First-principles data

RbLiBe2Cl6 (rubidium lithium beryllium chloride) (C2/c) by GGA-PBE => enthalpy of formation -1.66 eV atom⁻¹
NaLi2 intermetallic (P6/mmm) by GGA-PBE => enthalpy of formation 0.06 eV atom⁻¹